Calculated properties

## Cu₂ZnSnTe₂Se₂ in P1, #1
HSE results
theoretical band gap E_g: 0.76 eV

## Th₅Ge₄Se in Immm, #71, (011) surface plane
r²SCAN results
E_surf: 1.12 J m-2